First-principles data

* Cu4K2Se9Y4 in C2/m, no. 12: r²SCAN electron density of states mass 1.2 m_e, effective density of conduction states at 300 K 3.2e+19 per cm³, distance to the next conduction band 0.54 eV, hole mass 0.79 m_e, hole density of states mass 1.0 m_e, effective density of valence states at 300 K 2.6e+19 per cm³
* ordered La4Sb2.5As0.5 in I-4, no. 82: r²SCAN+rVV10 volume 31.6 Å³ per atom
* IrS2Y3 in I4/mmm, no. 139: r²SCAN resistivity times mean free path along worst axis 26.4 ×10⁻¹⁶ Ω m²
* InRh5Sc4 in P4/mmm, no. 123: r²SCAN nearest neighbours (Sc–Rh) 2.75 Å, nearest neighbours (Rh–In) 2.79 Å